First-principles data

| Compound | Space group | System | Functional | Remark | Result | measured |
|---|---|---|---|---|---|---|
| Sn₂NbTe₃SSe₂ | #8 | - | r²SCAN | - | density of states within about 0.2 eV of the Fermi level 0.234 states/eV per atom | - |
| AuSrO₂ | #65 | - | LDA | - | density of states within about 0.2 eV of the Fermi level 0.067 states/eV per atom | - |
| NiIrMnTa | #47 | - | HSE06 | - | density of states within about 0.2 eV of the Fermi level 0.386 states/eV per atom; spin polarisation near the Fermi level -82.85 %; largest spin moment on one atom 3.508 μB | - |
| In₂Mo₂C | #194 | +2% biaxial strain parallel to (0001), zero out-of-plane strain | BEEF-vdW | - | density of states within about 0.2 eV of the Fermi level 0.625 states/eV per atom; energy relative to the unstrained cell 11.93 meV/atom; mean in-plane stress, positive in tension 5.167 GPa | - |
| Fe2CoSn | F-43m | - | WC | - | density of states within about 0.2 eV of the Fermi level 0.631 states/eV per atom; mean Fermi velocity 3.430 10⁵ m/s; spin polarisation near the Fermi level -12.42 %; largest spin moment on one atom 2.655 μB | - |
| tungsten (W) | #227 | - | vdW-DF3-opt2 | - | density of states within about 0.2 eV of the Fermi level 1.393 states/eV per atom | - |
| GaCo₂Ir₂Fe₂Si | #115 | - | MS-B86bl | - | density of states within about 0.2 eV of the Fermi level 0.437 states/eV per atom; spin polarisation near the Fermi level -35.25 %; largest spin moment on one atom 2.984 μB | - |
| Ni₅AuPt₄ | #123 | - | r²SCAN | - | density of states within about 0.2 eV of the Fermi level 1.041 states/eV per atom; spin polarisation near the Fermi level -65.41 %; largest spin moment on one atom 0.963 μB | - |
| CuPtPTe₂ | #36 | - | PBEsol | - | density of states within about 0.2 eV of the Fermi level 0.235 states/eV per atom; shear modulus (Hill average) 30.91 GPa; Young's modulus (Hill average) 84.26 GPa; Poisson's ratio (Hill average) 0.363; longitudinal speed of sound in a polycrystal 4.097 km/s; transverse speed of sound in a polycrystal 1.899 km/s | - |
| UAsSe | #129 | - | PBEsol | - | density of states within about 0.2 eV of the Fermi level 1.893 states/eV per atom; spin polarisation near the Fermi level 85.62 %; largest spin moment on one atom 2.120 μB | ordered moment = 1.5 μB (ZrSiS type, for U) |
| C11b niobium disilicide | #139 | under +6.75% shear between [100] and [001] | PBEsol | - | density of states within about 0.2 eV of the Fermi level 0.330 states/eV per atom; mean Fermi velocity 6.487 10⁵ m/s; energy relative to the unstrained cell 37.97 meV/atom; shear stress 12.55 GPa | - |
| PtSrBa | #129 | - | LDA | - | density of states within about 0.2 eV of the Fermi level 0.646 states/eV per atom | - |
| CsCl-type AlPd | - | under uniaxial strain of +1% in the [111] direction | rMS-RPBEl | - | density of states within about 0.2 eV of the Fermi level 0.313 states/eV per atom; mean Fermi velocity 10.54 10⁵ m/s; energy relative to the unstrained cell 0.969 meV/atom; uniaxial stress, positive in tension 2.244 GPa | - |
| In₂AgNi | #11 | keeping the NiAgSn₂ lattice | HSE06 | - | density of states within about 0.2 eV of the Fermi level 0.400 states/eV per atom | - |
| TaZrSTe₃ | #156 | +3% biaxial strain parallel to (0001), zero out-of-plane strain | LDA | - | density of states within about 0.2 eV of the Fermi level 0.709 states/eV per atom | - |
| GaZnRuIr | #216 | +2% biaxial strain parallel to (110), zero out-of-plane strain | PBEsol | - | density of states within about 0.2 eV of the Fermi level 0.979 states/eV per atom; mean Fermi velocity 4.188 10⁵ m/s; energy relative to the unstrained cell 16.36 meV/atom; mean in-plane stress, positive in tension 9.562 GPa | - |
| AlGa₃NSb₃ | #160 | - | PBEsol | - | density of states within about 0.2 eV of the Fermi level 0.195 states/eV per atom | - |
| FeB-type zirconium monogermanide | - | biaxially strained by -2.25% in the (001) plane | WC | - | density of states within about 0.2 eV of the Fermi level 0.230 states/eV per atom | - |
| Sn₂Pd₂Y | #139 | - | LDA | - | density of states within about 0.2 eV of the Fermi level 0.537 states/eV per atom | - |
| MnFe6Co | Pmm2 | - | BEEF-vdW | - | density of states within about 0.2 eV of the Fermi level 1.060 states/eV per atom; spin polarisation near the Fermi level 21.66 %; largest spin moment on one atom 2.671 μB | - |
| hafnium sesquioxide (Hf₂O₃) | #12 | - | r2SCAN+SOC | - | density of states within about 0.2 eV of the Fermi level 0.324 states/eV per atom | - |
| Ga₄Fe₅Mn | #123 | under +1.12% shear between [100] and [001] | HSE06 | doubtful: it relaxed to a cell whose proportions differ from the given one's by over 8% | density of states within about 0.2 eV of the Fermi level 0.255 states/eV per atom; spin polarisation near the Fermi level -9.81 %; largest spin moment on one atom 4.034 μB; energy relative to the unstrained cell 9.319 meV/atom; shear stress 0.459 GPa | - |
| Pt₃Rh | #221 | biaxially strained by +2.4% in the (001) plane | HSE06 | - | density of states within about 0.2 eV of the Fermi level 1.286 states/eV per atom; mean Fermi velocity 3.895 10⁵ m/s; energy relative to the unstrained cell 8.280 meV/atom; mean in-plane stress, positive in tension 3.338 GPa | - |
| GaMo₂C MAX phase | - | - | PBEsol | - | density of states within about 0.2 eV of the Fermi level 0.565 states/eV per atom | - |